First-principles data

r2SCAN run on DySm₃O₆ (space group R3̄, #148) (remark: 4f levels left out) finished: energy above hull = 6 meV/atom, density = 7.37 g/cm³
r²SCAN+rVV10 run on YbKFr₂Cl₆ (space group Fm3̄m, #225) finished: electron density of states mass = 7.7 m_e, effective density of conduction states at 300 K = 5.4e+20 per cm³, distance to the next conduction band of its spin = 4.73 eV, distance to the conduction bottom of the other spin = 4.82 eV, hole mass = 6.0 m_e, hole density of states mass = 4.2 m_e
r2SCAN run on Lu₃C₂H (space group Immm, #71) finished: volume = 14.9 Å³ per atom
r2SCAN run on Ga₈Cu₃Pd (space group Pm3̄m, #221) finished: volume = 16.2 Å³ per atom